Ta (tantalum metal) in No. 229, Pd impurity; r²SCAN (remark: this method missed its lab check); equilibrium E_a for interstitial diffusion, from the ground-state site: 4.19 eV
SiO2(101) surface in the α-cristobalite phase with a silanol number of 4.9 OH/nm² (single silanols), etch step (*O)SnF3 + H2O(g) → *OH + SnF3(OH)(g) (H2O breaking the last Sn-O back bond; once the site has reacted with 2 HF; Sn in place of the reacting Si atom; the site also has a dative bond to *OH), periodic slab with a lateral area of 1.63 nm²; r2SCAN+rVV10; zero-point energy correction to the adsorption energy prior to reaction: 0.13 eV
Si0.5Ge0.5(100) (2×1), H-capped on every dimer atom, with 3.3 nm⁻² of extra O added, recoil ejection of SiHO from the surface, 11.79 eV recoil along the outward surface normal applied to SiHO as a unit, bridging ligands included, 1 Si-Ge, 1 Si-O and 1 O-Si surface bonds, Si 1.36 Å beneath the topmost atom, 1.22 nm² supercell, T = 0 K, single MD trajectory; r2SCAN molecular dynamics; SiHO height at 7.86 fs relative to its initial position: 0.530 Å; SiHO height at 16.75 fs relative to its initial position: 1.02 Å; SiHO height at 28.75 fs relative to its initial position: 1.53 Å; SiHO height at 43.75 fs relative to its initial position: 2.02 Å; SiHO height at 63.25 fs relative to its initial position: 2.51 Å; SiHO height at 88.75 fs relative to its initial position: 3.01 Å
amorphous SiO2 with an amorphous Al2O3 overlayer, Al atom (bonded to 3 O at 1.67 to 1.78 Å and 1 F at 1.76 Å; bonded to the added F; 1.2 Å into the amorphous Al2O3 from the interface) at an O vacancy with added 2 F (charge 0; 1.8 Å into the amorphous Al2O3 from the interface) in a stack; HSE06 ΔSCF (remark: atoms' shifts narrowly missed their lab check; one small model of the interface; includes a wider rearrangement of the stack; the frozen core made Al's shifts 12% off in test molecules); defect-induced shift in the Al 2p binding energy of the same atom: 0.58 eV
MoO2Br2* ⟶ MoO2Br* + Br* on a 7.4 nm⁻² Br-precovered, Si-terminated Mo3Si(110) surface, simulation cell of 1.35 nm² in the surface plane; optB88-vdW//rev-vdW-DF2 (remark: the same calculation in rev-vdW-DF2 missed its lab check on clean surfaces' barriers; only an estimate, as no saddle converged; it binds differently on the clean surface); transition-state destabilization relative to the clean surface, both energies referenced to the gas (positive = less stable): 4.04 eV
wurtzite aluminum nitride in No. 186, Hf_Al-Hf_Al, charge 0, spin 1, about Cs symmetry, nucleus: Al with 4 N at 1.88 to 1.91 Å, 3.04 Å from the atom with the most spin; PBEsol on HSE06 geometries (remark: the ground state is unsure; the isotropic part lacks core polarization); ²⁷Al isotropic hyperfine coupling constant: 8.90 MHz; b(²⁷Al) = (A_∥ − A_iso)/2: 2.28 MHz
alpha-aluminium oxide in No. 167, Ca_Al-H_i, charge -1, spin 1/2, about C1 symmetry, nucleus: Al with 6 O at 1.84 to 1.98 Å and 1 H at 1.91 Å, 1.91 Å from the atom with the most spin; DD-PBE0 on HSE06 geometries (remark: this charge is never the stable one); ²⁷Al C_Q: -3.60 MHz; N↑ − N↓ in the atom's Voronoi cell: 0.003 electrons
OH-terminated m-HfO2(001) (7.6 bridging OH nm⁻²), F atom (in C5HF6O2; bonded to C; one of 6 alike) of reacted hexafluoroacetylacetone (enol) (split into C5HF6O2 (on Hf) and H (on O)), surface coverage 0.95 nm⁻²; PBEsol ΔSCF on r2SCAN+rVV10 geometries (remark: its lab check passed, but had no case like this; other products may be lower); F 1s core-level binding energy (CLBE, from the surface's pre-adsorption vacuum level, aligned to one measured peak): 693.16 eV
the aqueous cleavage of the Ga-O bond of Ga(OH)2(H2O)-OGa(OH)2(H2O) (a cluster model of Ga2O3) by two HF, 3 further explicit waters, etchant at 1 mol/L, its parts already together, a path on which the metal first binds the new group; ωB97M-V/SMD//B3LYP-D4 (remark: this method missed its lab check; the metal has fewer neighbors than in many solids, so may react far more easily than its film; the metal may hold too few waters; ωB97M-V's barriers on metals are below measured ones; forms with a further bridge, which can be much lower, were left out); gas-phase electronic contribution to the activation free energy at 25 °C: 9.8 kJ mol⁻¹; continuum solvation term of the activation Gibbs energy ΔG‡ at 25 °C: 25.9 kJ mol⁻¹; zero-point correction to the Gibbs free energy barrier at 25 °C: -0.5 kJ mol⁻¹; thermal enthalpy contribution to the Gibbs free energy of activation at 25 °C: -3.1 kJ mol⁻¹; entropic contribution (−TΔS‡) to the Gibbs free energy of activation at 25 °C: 6.5 kJ mol⁻¹
gaseous NH2OH, name: hydroxylamine; binary-encounter-Bethe (BEB) theory on G0W0 levels//ωB97X-D3(BJ) (remark: not checked against measurements); electron energy at the ionization cross section maximum: 88 eV
bixbyite indium sesquioxide, Ga_In-Zn_In, charge 0, spin 1/2, on the In site with 6 O at a mean 2.18 Å and the In site with 6 O at a mean 2.19 Å, about C1 symmetry, nucleus: O with 4 In at 2.13 to 2.27 Å, 2.71 Å from the atom with the most spin; PBEsol on HSE06 geometries (remark: a lower, rearranged state exists); ¹⁷O hyperfine coupling (A_xx + A_yy + A_zz)/3: -4.40 MHz; electron–nuclear dipolar coupling constant T for ¹⁷O (A∥ = A_iso + 2T): -15.9 MHz; ¹⁷O quadrupole coupling constant: -1.17 MHz; N↑ − N↓ in the atom's Voronoi cell: 0.097 electrons
a-InGaO (In:Ga = 1:2), Ga atom (bonded to 5 O at 1.86 to 2.09 Å), sample 4, generated by quenching, no defect introduced; HSE06 on r2SCAN geometries (remark: such values missed their lab check; a learned potential made the glass); ⁷¹Ga quadrupole coupling constant (C_Q): 15.2 MHz
O vacancy with added NH near the interface of monoclinic HfO2(001) on amorphous SiO2, z = 0.7 Å into m-HfO2, with z = 0 at interface 1; HSE (remark: one site in one model; the passivant doesn't stay bonded at the defect; this method missed its lab check); isotropic hyperfine coupling constant A_iso of the 14N nucleus with the most spin density, charge state +5: 7.8 MHz
gaseous BF2Br, name: bromodifluoroborane; binary-encounter-Bethe (BEB) theory on G0W0 levels//ωB97X-D3(BJ) (remark: not checked against measurements); total electron impact ionisation cross-section at 12 eV: 0.0250 Å²; total electron impact ionisation cross-section at 15 eV: 0.702 Å²; total electron impact ionisation cross-section at 20 eV: 2.06 Å²; total electron impact ionisation cross-section at 30 eV: 4.44 Å²; total electron impact ionisation cross-section at 50 eV: 6.63 Å²; total electron impact ionisation cross-section at 70 eV: 7.29 Å²
an O vacancy with added 2 H near the interface of HfO2 on Ge(001), 0.4 Å into the amorphous HfO2 from interface 1, the upper (001) face of Ge against HfO2; HISS (remark: one site in one model; the passivant doesn't stay bonded at the defect; not checked against measurements); defect passivation energy with chemical potentials set by H2 molecules (Fermi energy at Ge midgap, negative if exothermic): -1.74 eV
N2O(ad) → N2(ad) + O(ad) on Cp/Ir(111) (Cp precoverage 1.9 × 10¹⁴ cm⁻²), simulation cell of 1.61 nm² in the surface plane; RPBE//rev-vdW-DF2 (remark: the layer has a lower arrangement that the search missed; counts from the reactant's rearranged layer; the top may be too high, as its layer is in a higher form than the reactant's; the clean surface's cell may differ in width); transition-state destabilization relative to the clean surface, both energies referenced to the gas (positive = less stable): -0.18 eV
amorphous mixed oxide of indium, gallium and zinc in the atomic proportions 4:1:1, hydroxyl's H at interstitial H (charge -1; with two electrons trapped on metals); HSE06 on r2SCAN geometries (remark: such values missed their lab check, which had only other elements; a learned potential made the glass; some sites may ionize in a larger cell; some sites aren't minima in HSE06; most sites include a lasting rearrangement of the glass; most sites are probably less stable than at charge +1); mean ²H abs(C_Q), 7 sites whose O is bonded to 3 In: 0.248 MHz
BPSG with an atomic ratio B:P:Si = 3:2:14 (modeled as Si28B6P4O75), reaction B-O + H2S → B-SH + H-O of one molecule with one B-O bond, one low-TS site: 1.37 Å B–O bond, target B with 3 O nearest neighbours, departing O with 1 B and 1 Si nearest neighbours at an angle of 118° to the bond, at the saddle point; r2SCAN+rVV10 (remark: the glass is a bond-switching model; the attacked bond doesn't fully break; a higher saddle may lie on the way); Bader charge on the attacked B atom: 2.26 e; q_Bader(leaving O): -1.51 e; net atomic charge of the molecule's S from Bader analysis: -0.42 e; net Bader charge on the transferring H: 0.51 e
β-Ga2O3 in C2/m, Fe on Ga's site next to S on O's site, charge +2, spin 5/2, on the O site with 3 Ga at a mean 1.91 Å and the Ga site with 6 O at a mean 2.00 Å, about C1 symmetry, nucleus: O with 3 Ga at 1.88 to 2.13 Å and 1 Fe at 2.02 Å, 2.02 Å from the atom with the most spin; DD-PBE0 on HSE06 geometries; ¹⁷O hyperfine coupling (A_xx + A_yy + A_zz)/3: -10.9 MHz; electron–nuclear dipolar coupling constant T for ¹⁷O (A∥ = A_iso + 2T): -3.06 MHz; ¹⁷O quadrupole coupling constant: -2.78 MHz; N↑ − N↓ in the atom's Voronoi cell: 0.097 electrons
P3̅m1 HfS2 with Re at 1.7×10²¹ cm⁻³ on 11.1% of Hf sites, neutral dopants periodically arranged in the layered bulk, cell fixed to the undoped r2SCAN+rVV10 one, spin-orbit interaction omitted; HSE06 on r2SCAN+rVV10 geometries (remark: not checked against measurements); CB velocity ratio (doped/undoped, corrected for zone folding, at the E_F expected for 1 e⁻ per dopant): 0.95; unfolded conduction band (CB) weight at the Fermi level for an electron density equal to the dopant density: 75 %; Re character of the conduction band at the Fermi level corresponding to one electron per dopant: 22 %; projected weight of the undoped conduction band on the atom to be replaced, at the level one electron per dopant would reach: 8.3 %
protonolysis reaction SiH2I2(g) + (CH3)2NNH2(g) → SiH2INHN(CH3)2(g) + HI(g); transition-state theory with Eckart tunneling on PBE0-D3(BJ)//ωB97X-D3(BJ) (remark: the same calculation in ωB97M-V missed its lab check on rates); log10 of the high-pressure-limit rate constant (cm³ molecule⁻¹ s⁻¹) at 100 °C: -15.6; log10 of the high-pressure-limit rate constant (cm³ molecule⁻¹ s⁻¹) at 200 °C: -15.5; log10 of the high-pressure-limit rate constant (cm³ molecule⁻¹ s⁻¹) at 300 °C: -15.4; log10 of the high-pressure-limit rate constant (cm³ molecule⁻¹ s⁻¹) at 400 °C: -15.4
amorphous Ga-Zn oxide (Ga:Zn = 2:1), O atom (bonded to 2 Ga and 2 Zn; 2.74 Å from the defect) at an O vacancy holding one H (charge -1; as H on metal; the missing O was bonded to 3 Ga; nearest metals Ga at 1.5 Å, Ga at 1.7 Å, Ga at 2.1 Å, Zn at 3.6 Å and Ga at 3.6 Å); LAK on r2SCAN geometries (remark: such values missed their lab check; a learned potential made the glass; metals trap two of the electrons); ¹⁷O quadrupolar coupling constant C_Q: 2.86 MHz
a-GaZnO (Ga:Zn = 5:1), O atom (bonded to 3 Ga; 2.53 Å from the defect) at interstitial H (charge -1; as H on metal; nearest metals Ga at 1.6 Å, Ga at 1.6 Å, Ga at 2.9 Å, Ga at 3.0 Å and Ga at 3.3 Å); r²SCAN (remark: such values missed their lab check; a learned potential made the glass; usually not the lowest form at this charge); ¹⁷O quadrupolar coupling constant C_Q: 5.26 MHz; EFG asymmetry parameter η: 0.56
single adatom of Zn at a step of type A (square microfacet) on Co(0001); RPBE; first-neighbour Co distance at the step foot: 2.54 Å; Bader partial charge at the base of the step: 0.13 e; unsigned Hirshfeld atomic spin moment at the foot of the step: 0.08 Bohr magnetons